Calculated properties

When the (110) surface of Cr4Fe5 [I4/mmm] (11.8 Å film) is calculated with r2SCAN meta-GGA (remark: doubtful: the run may have ended in a false, metastable or unconverged electronic or spin state), the surface energy per unit area is 3.13 J m-2.
When the (010) face of Au8Ag3Al2 [Cmmm] (22.4 Å film) is calculated with r2SCAN+SOC (remark: doubtful: it includes the strain energy of another functional's geometry), the surface energy per unit area is 1.14 J m-2.
We ran optB88-vdW on the (110) face of SrAuAg [Pnma] (6.0 Å film) (remark: doubtful: it includes the strain energy of another functional's geometry) and found that its surface energy per unit area is 1.08 J m-2.
We ran vdW-DF3-opt1 on the (11-20) surface of Hf2TiSiC4 [P3m1] (8.5 Å film) (remark: doubtful: it includes the strain energy of another functional's geometry) and found that its surface energy per unit area is 1.78 J m-2.
We ran r2SCAN meta-GGA on the (001) face of TiTa [P4/nmm] (19.3 Å film) and found that its surface energy per unit area is 1.58 J m-2.
We ran PET-OMat-S (machine-learned potential) on the (110) surface of Ta3MoSi2 [Fmm2] (4.3 Å film) and found that its surface energy per unit area is 2.26 J m-2.
When the (100) face of Ru3Ga2Al [Cmmm] (8.4 Å film) is calculated with OFR2 (remark: doubtful: it includes the strain energy of another functional's geometry), the surface energy per unit area is 2.09 J m-2.
When the (001) face of V3SiC [Pnma] (16.7 Å film) is calculated with PET-OMAD-S (machine-learned potential), the surface energy per unit area is 2.72 J m-2.
When the (001) surface of NiCu2Sn4 [C2/m] (5.1 Å film) is calculated with BEEF-vdW (remark: doubtful: it includes the strain energy of another functional's geometry), the surface energy per unit area is 0.54 J m-2.
When the (110) face of Hf4ZrC2N3 [I4mm] (6.8 Å film) is calculated with GGA-PBEsol, the surface energy per unit area is 1.72 J m-2.
When the (100) surface of LaAg2Zn2 [I4/mmm] (4.3 Å film) is calculated with GGA-PBEsol, the surface energy per unit area is 1.04 J m-2.
We ran r2SCAN+D3(BJ)-ATM on the (010) face of Ga2O3 [Pbcn] (7.5 Å film) and found that its surface energy per unit area is 1.90 J m-2.
We ran GGA-PBEsol on the (11-20) face of LaPt2PdSi2 [P-3m1] (10.5 Å film) and found that its surface energy per unit area is 1.57 J m-2.
When the (100) surface of Cs3Rb2I5 [C2/m] (22.9 Å film) is calculated with DFT-LDA (remark: doubtful: it includes the strain energy of another functional's geometry), the surface energy per unit area is 0.26 J m-2.
We ran PET-OMat-S (machine-learned potential) on the (010) surface of CuInS2 [Pna21] (11.6 Å film) and found that its surface energy per unit area is 0.37 J m-2.
We ran GGA-PBEsol on the (10-10) surface of Hf6AgSb2 [P-62m] (13.3 Å film) and found that its surface energy per unit area is 1.82 J m-2.
When the (100) face of MgZrN2 [Pnma] (9.6 Å film) is calculated with GGA-PBEsol, the surface energy per unit area is 1.49 J m-2.
When the (11-20) face of Ti2Ge [P6_3/mmc] (13.4 Å film) is calculated with r2SCAN meta-GGA, the surface energy per unit area is 1.77 J m-2.
We ran r2SCAN+D3(BJ)-ATM on the (010) surface of MgRhSi2 [Cmcm] (4.5 Å film) and found that its surface energy per unit area is 1.52 J m-2.
We ran LAK on the (001) face of NaGaAs [C2/m] (21.3 Å film) (remark: doubtful: it includes the strain energy of another functional's geometry) and found that its surface energy per unit area is 0.26 J m-2.
When the (010) face of SiC [Amm2] (12.6 Å film) is calculated with r2SCAN+rVV10, the surface energy per unit area is 2.71 J m-2. Experiment gives SiC (hexagonal, P63mc) a mean surface energy of 3 J/m².
We ran optB88-vdW on the (11-20) face of Ga4AlN2P3 [R3m] (7.2 Å film) (remark: doubtful: it includes the strain energy of another functional's geometry) and found that its surface energy per unit area is 0.67 J m-2.
We ran r2SCAN+SOC on the (101) surface of SrY4In5 [P4/mmm] (11.1 Å film) (remark: doubtful: it includes the strain energy of another functional's geometry) and found that its surface energy per unit area is 1.09 J m-2.
We ran HSEsol+SOC on the (100) surface of BiSO [I4/mmm] (3.9 Å film) (remark: doubtful: it includes the strain energy of another functional's geometry) and found that its surface energy per unit area is 0.33 J m-2.